DFT results

Calculations on the (100) surface of Zr2Ti4MoN7 [C2/m] (9.6 Å film) with DFT-HSE06 yield a WF of 2.9 eV.
With DFT (LDA), we obtain for lead incorporated on the silver sublattice (PbAg) in AgNiTe2 [R-3m, rhombohedral] (1 in 7) a density of states within about 0.4 eV of the Fermi energy of 0.602 states/eV per atom.
With DFT-PBEsol, we obtain for ZrCuSiP(100) surface [P4/nmm, tetragonal] (3.6 Å film) a density of states within about 0.2 eV of the Fermi energy of 0.361 states/eV per atom.
With optB88-vdW, we obtain for Pb substituting for In (next to 1 P and 3 Sb) in In3Ga3PSb5 [Cm] (1 in 9) (remark: doubtful: it includes the strain energy of another functional's geometry) an energy of substitution of 0.7 eV.
Calculations on a neutral gold antisite on the yttrium site (AuY) in Y2AuIn8 [Cmmm, orthorhombic] (33-atom cell, from the pure elements) with MACE-MPA-0 (machine-learned potential) yield a defect formation enthalpy ΔHf of 1.7 eV.
Calculations on LaY5SbAs5 [P1, triclinic] with PET-OMAD-S (machine-learned potential) yield a B0 of 73 GPa.
Calculations on AuAg4Al(010) surface [Cmmm, orthorhombic] (18.8 Å film) with DFT-PBEsol yield a surface energy of 1.2 J m-2.
With PET-OMat-S (machine-learned potential), we obtain for cadmium incorporated on the antimony sublattice (CdSb) in Ni2SnSb [Pmmn, orthorhombic] (1 in 8) an energy of substitution of 0.8 eV.
With DFT-r2SCAN, we obtain for cubic Laves phase ZrFe2 a lattice parameter a of 7.091 Å. When it is measured, a = 7.04 Å (MgCu2 type (C15)).
With MS-PBEl, we obtain for LaNiSb [P63/mmc, hexagonal] a density of states within about 0.2 eV of the Fermi energy of 0.493 states/eV per atom.
Calculations on antimony incorporated on the tellurium sublattice (SbTe) in Rb2TeCl2Br4 [I4/m, tetragonal] (1 in 4) with DFT (LDA) (remark: doubtful: it includes the strain energy of another functional's geometry) yield an energy of substitution of -0.5 eV.
Calculations on nickel monosilicide [P4/mmm, tetragonal] with DFT (LDA) (remark: doubtful: it includes the strain energy of another functional's geometry) yield a formation enthalpy of -0.3 eV per atom. In experiments on NiSi (Pnma), the formation enthalpy is -85.3 kJ/mol (298 K).
Calculations on Tl3ClBr2 [P-3m1, trigonal] with DFT-PBEsol yield a volume of 34 Å³/atom.
With DFT (LDA), we obtain for Nb2In [I4/mmm, tetragonal] a density of states within about 0.4 eV of the Fermi energy of 0.915 states/eV per atom.
Calculations on Ag8Ge [C2/m] with DFT-r2SCAN (remark: doubtful) yield a density of states within about 0.4 eV of the Fermi energy of 0.248 states/eV per atom.
Calculations on aluminum incorporated on the silicon sublattice (AlSi) in barium orthothiosilicate [P21/m, monoclinic] (1 in 4) with DFT (LDA) (remark: doubtful: it includes the strain energy of another functional's geometry) yield an energy of substitution of 0.6 eV.
With rev-vdW-DF2, we obtain for the (010) surface of YNiGa [Pnma] (6.4 Å film) a density of states within about 0.2 eV of the Fermi energy of 0.936 states/eV per atom.
Calculations on WSi2C3(100) surface [Imm2, orthorhombic] (7.6 Å film) with DFT-PBEsol yield a density of states within about 0.2 eV of the Fermi energy of 0.286 states/eV per atom.
Calculations on zinc incorporated on the copper sublattice (ZnCu) (8-fold site) in CuFeSb [R3m, rhombohedral] (1 in 8) with PBEsol+DMFT yield a maximum long-time d-shell magnetic moment in the paramagnetic phase of 2.426 μ_B and a maximum short-time (τ = 0) d-shell moment of 2.653 μ_B.
With r2SCAN+rVV10, we obtain for Y4Al2O(100) surface [I4/mmm, tetragonal] (4.5 Å film) a density of states within about 0.2 eV of the Fermi energy of 0.781 states/eV per atom.
With rVV10, we obtain for a sheet of diindium trisulfide [Cm, monoclinic] (1 layer) a cleaving energy of 0.4 J m-2.
With r2SCAN+D3(BJ)-ATM, we obtain for a neutral copper vacancy (VCu) in CaMg2Cu4 [I4/mmm, tetragonal] (28-atom cell, from the pure elements) a defect formation enthalpy ΔHf of 0.7 eV.
With optB88-vdW, we obtain for bromine incorporated on the sulfur sublattice (BrS) (site 3 of 3) in HfZrS3Te [P-3m1, trigonal] (1 in 18) a density of states within about 0.4 eV of the Fermi energy of 0.282 states/eV per atom.
Calculations on Sr3Ca3V4O14 [Cmmm] with PET-OMAD-S (machine-learned potential) yield a Voigt–Reuss–Hill shear modulus of 89.77 GPa, an E_VRH of 228.0 GPa, a maximum zone-centre vibrational frequency of the computational cell of 780.2 cm^-1, a ν_VRH of 0.270, a longitudinal wave speed cL in a polycrystal of 7.685 km s⁻¹ and a transverse acoustic velocity vT in polycrystalline form of 4.313 km s⁻¹.